Computed values

We ran HSE06 on Sc2Te2S [C2/c] and found that its average volume per atom is 26.4 Å³/atom.
We ran HSE06 on WVSi2C4 [P3m1, No. 156] and found that its E_form is 0.11 eV per atom.